DFT results

DD-PBE0 on HSE06 geometries predicts that a substitutional arsenic impurity at the nitrogen site in wurtzite aluminum nitride (charge +1, spin 1/2, about C3v symmetry, nucleus: Al with 3 N at 1.85 to 1.88 Å and 1 As at 2.27 Å, 2.27 Å from the atom with the most spin, mean of 3 alike) (remark: the isotropic part lacks core polarization) has a ²⁷Al Fermi contact coupling A_iso of -10.7 MHz and a ²⁷Al dipolar hyperfine coupling b (A_∥ = a_iso + 2b) of 1.80 MHz.

DD-PBE0 on HSE06 geometries gives interstitial O in α-Al2O3 [R-3c] (charge -1, spin 1/2, about C2 symmetry, nucleus: Al with 6 O at 1.82 to 2.02 Å, 3.95 Å from the atom with the most spin, mean of 2 alike) (remark: this charge is never the stable one; the isotropic part lacks core polarization) a ²⁷Al Fermi contact coupling A_iso of 7.69 MHz and a ²⁷Al dipolar hyperfine coupling b (A_∥ = a_iso + 2b) of 0.96 MHz.